Computed values

When hydrogen loss from adsorbed CH2NH2 (CH2NH2* → CHNH2* + H*) on the Ni/Si-terminated NiSi(010) slab with bulk axes b < a < c is calculated with rev-vdW-DF2 (remark: not checked against measurements), the reaction energy (each species adsorbed separately) is 0.30 eV.
We ran r2SCAN on a complex of H at an interstitial site and an In substitutional on Ga in α-gallium nitride (defect charge of -1) (remark: such values missed their lab check) and found that its initial-state N 1s binding-energy shift from the perfect crystal (mean over 2 atoms 2.1 Å from the defect's centre, the lower in value of 2 sorts there) is -0.96 eV, its initial-state N 1s binding-energy shift from the perfect crystal (one atom 2.1 Å from the defect's centre, the higher in value of 2 sorts there) is -0.70 eV, its initial-state N 1s binding-energy shift from the perfect crystal (one atom 3.0 Å from the defect's centre, the lower in value of 2 sorts there) is -0.76 eV, its initial-state N 1s binding-energy shift from the perfect crystal (mean over 2 atoms 3.0 Å from the defect's centre, the higher in value of 2 sorts there) is -0.53 eV and its initial-state N 1s binding-energy shift from the perfect crystal (one atom 3.1 Å from the defect's centre) is -0.49 eV.
When H interstitial in 4:2:3 (In:Ga:Zn) amorphous In-Ga-Zn oxide (168-atom cell, configuration 4) is calculated with r2SCAN + transition-state theory (remark: a learned potential made the glass; not checked against measurements), the ratio of the proton's diffusivity to the deuteron's (at 100 °C) is 1.8 and the ratio of the proton's diffusivity to the deuteron's (at 200 °C) is 1.5.
We ran r2SCAN+rVV10 on a neutral Sb atom on N's site in clean GaN(000-1)-(2×2) with Ga adatoms (cell cross-section 1.05 nm² parallel to the surface) and found that its Bader charge of the Sb atom (in the top atomic layer (a site that bears an adatom)) is -0.46 e, its Bader charge of the Sb atom (in the top atomic layer (a threefold site)) is -0.37 e, its Bader charge of the Sb atom (in the third atomic layer) is -0.64 e and its Bader charge of the Sb atom (in the fifth atomic layer) is -0.69 e.
We ran LDA on a parallel bilayer of CdCl2 on HfSe2 in AbC CaB stacking (stacking listed bottom to top, anions in uppercase, layers strained to a common in-plane lattice constant) (remark: not checked against measurements) and found that its energy relative to AbC AbC stacking is 54.79 meV per unit cell, its interlayer spacing between the facing atomic planes is 3.564 Å and its electrostatic potential step (vacuum above minus below) is 92.4 mV.
We ran LAK on r2SCAN geometries on a Zn atom (neighbours O at 1.93, 2.02 and 2.05 Å; H at 1.59 Å; nearest metal In at 2.82 Å; 1.59 Å from the defect) at an O vacancy holding two H (charge 0; as two H on metals; the missing O was bonded to 1 Ga and 3 Zn; nearest metals Zn at 1.9 Å, Zn at 2.0 Å, Zn at 2.5 Å, Ga at 3.2 Å and Zn at 3.3 Å) in amorphous In-Ga-Zn-O (In:Ga:Zn = 2:1:3) (remark: such values missed their lab check; a learned potential made the glass) and found that its quadrupole coupling C_Q of ⁶⁷Zn is -27.6 MHz and its field-gradient asymmetry η is 0.18.
We ran r2SCAN on a freestanding 3.95 nm thick membrane with (111) surface orientation, made of rhodium (Rh) in Fm-3m (18-layer slab) (remark: this method missed its lab check on elements' work functions; magnetic here, unlike the bulk, perhaps spuriously) and found that its work function is 5.13 eV.
When a free-standing 0.61 nm diameter [010] nanowire of Ru2Si in Pnma (9 atoms per repeat, as Ru6Si3, 300 K, current along the wire) is calculated with r2SCAN (remark: not checked against measurements; magnetic here, unlike the bulk, perhaps spuriously; a lower magnetic state may have been missed), the ballistic conductance (Fermi level shifted by -0.2 eV) is 3.09 G₀, the ballistic conductance (Fermi level shifted by -0.1 eV) is 2.33 G₀, the ballistic conductance (Fermi level shifted by +0.1 eV) is 2.28 G₀ and the ballistic conductance (Fermi level shifted by +0.2 eV) is 2.24 G₀.